First-principles data

- NbPtCu4 (F-43m), ε_biax = -1.6% in the (110) plane: r2SCAN atomic volume 12.6 Å^3/atom
- ordered CuInS1.5Te0.5 (C2): vdW-DF3-opt2 atomic volume 23.3 Å^3/atom
- Bi3Tl3Se2STe3 (Cm): PBEsol (remark: doubtful: the gap is so narrow that the bands may be inverted) electron effective mass 0.09 mₑ
- Pb5S3Se2 (R-3m): HSE06 calculated VBM–CBM gap 0.80 eV
- HfNbVN3 (P312): PBEsol magnetization M 0.08 μB/atom
- BaAu3Si (I4mm): r2SCAN+SOC formation energy -0.59 eV atom⁻¹
- ordered In0.125Ga0.875Se0.75S0.25 (P3m1), at 2 gigapascals: PET-OMAD-S+D3(BJ) (machine-learned potential) lowest zone-center optical phonon frequency (negative if imaginary) 19.34 cm⁻¹
- Zr3C2 (P-3m1): HSE06 (remark: without LO-TO splitting) highest optical phonon frequency at Γ 580 cm⁻¹
- Sr2IrPtCN (F222): PBEsol isotropic aggregate V_S 2.384 km/s, Debye temperature (elastic) 298.4 K
- AgAl7 (Cmmm): PBEsol lowest zone-center optical phonon frequency (negative if imaginary) 79.95 cm⁻¹, EPC constant λ 0.435, electronic mean free path at T = 300 K 13.64 nm
- As2SiO5 (Cmc2_1): PBEsol static dielectric constant κ 9.4
- Pb4MgSe4Te (Imm2), fixed Hg4MgSe4Te cell: PET-OMat-S (machine-learned potential) lowest zone-center optical phonon frequency (negative if imaginary) -64.44 cm⁻¹
- RuC2 (Immm): PBEsol formation energy 0.88 eV atom⁻¹
- ZrGa2-type TiAl2, ε_biax = -1% in the (100) plane: EAM (force field) (remark: without LO-TO splitting) highest optical phonon frequency at Γ 409 cm⁻¹
- YNbO4 (I41/amd): r2SCAN lowest zone-center optical phonon frequency (negative if imaginary) 87.25 cm⁻¹, orientation-averaged phonon thermal conductivity at 300 K 3.576 W/mK, in-plane (⊥ c) lattice thermal conductivity at 300 K 3.464 W/mK, κ_L,c(300 K) 3.801 W/mK, average κ_L at 300 K (isotopically pure) 3.578 W/mK
- TiGeO4 (Cmmm), +0.75% uniaxial strain parallel to [001]: PET-MAD-S 1.6 (machine-learned potential) orientation-averaged phonon thermal conductivity at 300 K 18.74 W/mK, average κ_L at 300 K (isotopically pure) 19.02 W/mK